Ge3C (space group R3m); r2SCAN; formation energy: 0.5 eV per atom
Mo2AsP (space group Pmc21); PBE+rVV10L; density of states within about 0.2 eV of the Fermi level: 0.589 states/eV per atom
(11-20) BiSbTe surface (space group P3m1), t_film = 8.8 Å; PBE; work function: 3.9 eV
(110) HfCo2Si surface (space group P4/mmm), t_film = 7.9 Å; PBE; density of states within about 0.2 eV of the Fermi level: 0.649 states/eV per atom
SrSi2 (space group P-3m1); PBEsol; density of states within about 0.2 eV of the Fermi level: 0.232 states/eV per atom; mean Fermi velocity: 6.231 10⁵ m/s; shear modulus (Hill average): 35.05 GPa; Young's modulus (Hill average): 87.83 GPa; elastic constant C11: 130.8 GPa; elastic constant C12: 50.13 GPa
Al3In3Ga2P2As6 (space group Pm); HSE06; calculated band gap: 1.7 eV
α-BiFeO3, neutral Vac_Fe center, 30-atom cell, μi = μi(pure element); PBE (remark: doubtful); formation energy: 2.7 eV
GeSiO4 (space group P-421m), Sb substituting for Ge, 1 in 4; PBEsol; lattice constant a: 4.376 Å; lattice constant c: 5.714 Å; mean distance from the doped site to its 6 nearest neighbours: 2.047 Å; change in volume per atom: 5.826 %
(10-10) wurtzite AlN surface, t_film = 10.7 Å; PBE+D3(BJ); ionization potential: 5.6 eV [measured: AlN (P63mc): ionisation energy = 9.5 eV (air-exposed epitaxial film, unchanged after sputter and anneal, synchrotron ARUPS)]
Be4SeS3 (space group P-43m); r2SCAN; mean electronic relative permittivity: 5.106; long-wavelength refractive index (mean over directions): 2.260; birefringence (extraordinary less ordinary index): 0.000
3R-MoS2 (space group R3m), sheet, 2 layers; PET-OMAD-S+D3(BJ) (machine-learned potential); cleavage energy: 0.9 J/m²
(100) TaW surface (space group Cmmm), t_film = 9.6 Å; PBEsol; work function: 4.1 eV